Calculated properties

## GdCoGa2 (space group Cmmm)
r2SCAN meta-GGA results
highest lattice vibrational frequency: 311 1/cm
phonon band centre: 148 1/cm
Debye temperature θ<sub>D</sub> from the average phonon frequency: 284 K
maximum phonon gap width Δω<sub>max</sub>: 0 1/cm
zero-point energy: 27.5 meV per atom
specific heat at constant volume at 298 K: 0.267 J/g·K

## ilmenite-type NiMnO3 (space group R-3)
r²SCAN+U results
average linear thermal expansion coefficient at 300 K: 7.0 ppm/K
average linear thermal expansion coefficient between 300 and 1000 K: 8.8 ppm/K
fully quasi-harmonic thermal expansion coefficient at 300 K: 7.2 ppm/K
thermodynamic Gruneisen parameter (300 K): 1.33
thermal pressure coefficient at 300 K: 4.2 MPa/K
zero-point volume expansion: 0.85 % of volume